Calculated properties

Crystal & Symmetry & Case & Method & Remark & Result \\
\hline
Ba6SrZr(BO3)6 & R-3 & N on O's site, site 18f at 0.04 0.15 0.38, in the growth that favours it most & r²SCAN with HSE06 band edges & - & formation energy with Fermi level at valence band top (charge +1) 1.59 eV; formation energy with Fermi level at valence band top (charge 0) 2.33 eV; formation energy with Fermi level at valence band top (charge -1) 4.51 eV \\
baddeleyite-type HfO$_{2}$ & - & Sr–Sc defect pair (Sr$_{Hf}$–Sc$_{Hf}$) & r²SCAN & - & lowest energy found relative to the nearest pair (charge -3, 4.54 Å apart) -0.07 eV \\
MoRu3 & P-6m2 & neutral Mo vacancy, Mo-rich & r²SCAN & - & unrelaxed formation energy 2.42 eV; change of net moment 0.0 μB \\
Sr2Mo0.75Ru0.25O4 & I4/mmm & random alloy & r²SCAN+U & One of its two starts of the spins gave no result, and may have been far lower, so its energies are only upper limits & volume 14 Å³ per atom \\
Ag$_{3}$ZrBr$_{8}$ & #166 & - & r²SCAN+rVV10 & - & exfoliation energy 13.3 meV/Å²; exfoliation energy 62 meV/atom; layer states at Fermi level 0.57 per eV per atom; layer work function 6.59 eV \\
MgHgSn2P4 & I-4 & Sn vacancy, site 2d at 0 0.5 0.75 & HSE06 & - & transition level above valence band (+2/0) 0.38 eV; transition level below conduction band (+2/0) 0.96 eV \\
Ru7B3 & P63mc & (10-11) surface, ending in Ru over 3 Ru & r²SCAN & - & work function 4.2 eV \\
anatase TiO$_{2}$ & #141 & Ru interstitial (Ru$_{i}$) & r²SCAN with HSE06 band edges & further charges may be stable & transition level above valence band (+4/+3) 1.64 eV; transition level below conduction band (+4/+3) 2.00 eV \\